Simulation summary

Within r2SCAN meta-GGA, BeOsHf in P-62m is found to have a mass per unit volume of 14.79 g/cm³, a cohesive energy (E_coh) of 6.66 eV/atom and a density of states at the Fermi level of 0.478 per eV per atom.